LaCu₂PuO₂S₂ [P4mm] was studied in DFT (r2SCAN), where its number of electrons in occupied 3p states per S atom equals 4.8 and its normalized first moment of the occupied S 3p projected density of states about the VBM equals -4.83 eV. TiV6Sn6 [P6/mmm] was studied in DFT (r2SCAN), where its number of electrons in occupied 5p states per Sn atom equals 2.9 and its band center ε_5p − E_F of occupied Sn states equals -3.22 eV. CeSnOS₂ [P4/nmm] was studied in DFT (r2SCAN), where its number of electrons in occupied 5d states per Ce atom equals 1.3, its band center ε_5d − E_F of occupied Ce states equals -4.29 eV, its number of electrons in occupied 4f states per Ce atom equals 1.0, its band center ε_4f − E_F of occupied Ce states equals -1.19 eV, its number of electrons in occupied 5s states per Sn atom equals 1.7 and its band center ε_5s − E_F of occupied Sn states equals -6.16 eV. Cu₃TiO₄ [C2/m] was studied in r2SCAN+U, where its number of electrons in occupied 3d states per Cu atom equals 9.5, its normalized first moment of the occupied Cu 3d projected density of states about the VBM equals -2.73 eV, its number of electrons in occupied 3d states per Ti atom equals 1.9, its normalized first moment of the occupied Ti 3d projected density of states about the VBM equals -4.49 eV, its number of electrons in occupied 2p states per O atom equals 5.1 and its normalized first moment of the occupied O 2p projected density of states about the VBM equals -4.02 eV. C16H12CoN8 [P-1] was studied in r2SCAN+rVV10, where its number of electrons in occupied 3d states per Co atom equals 7.2, its normalized first moment of the occupied Co 3d projected density of states about the VBM equals -2.04 eV, its number of electrons in occupied 2p states per C atom equals 2.6, its normalized first moment of the occupied C 2p projected density of states about the VBM equals -5.36 eV, its number of electrons in occupied 2p states per N atom equals 3.6 and its normalized first moment of the occupied N 2p projected density of states about the VBM equals -5.01 eV. Ca₂La₃N₄ [C2/m] was studied in DFT (r2SCAN), where its number of electrons in occupied 5d states per La atom equals 1.5, its normalized first moment of the occupied La 5d projected density of states about the VBM equals -2.06 eV, its number of electrons in occupied 4f states per La atom equals 0.2, its normalized first moment of the occupied La 4f projected density of states about the VBM equals -1.61 eV, its number of electrons in occupied 2p states per N atom equals 4.2 and its normalized first moment of the occupied N 2p projected density of states about the VBM equals -1.81 eV. Within DFT (r2SCAN), Ag2RhV2Se6 [P-1] is found to have a number of electrons in occupied 4d states per Ag atom of 9.8, a normalized first moment of the occupied Ag 4d projected density of states about the VBM of -3.95 eV, a number of electrons in occupied 4d states per Rh atom of 7.9, a normalized first moment of the occupied Rh 4d projected density of states about the VBM of -2.86 eV, a number of electrons in occupied 3d states per V atom of 3.7 and a normalized first moment of the occupied V 3d projected density of states about the VBM of -1.98 eV. Within DFT (r2SCAN), Nb₂Mn₃Ir [C2] is found to have a number of electrons in occupied 4d states per Nb atom of 4.3, a band center ε_4d − E_F of occupied Nb states of -2.06 eV, a number of electrons in occupied 3d states per Mn atom of 5.6, a band center ε_3d − E_F of occupied Mn states of -2.84 eV, a number of electrons in occupied 5d states per Ir atom of 7.9 and a band center ε_5d − E_F of occupied Ir states of -3.68 eV.